Simulation summary

## ZrPd2Si2 [I4/mmm], Ge-on-Si substitution, 1 of 10 replaced
HSE results
substitutional energy: 0.52 eV

## NbMoNi2Al4 [P-4m2], neutral Mo vacancy, 32-atom cell
vdW-DF-cx results
near-Fermi-level density of states (DOS, window half-width ≈ 0.4 eV): 0.826 states/eV per atom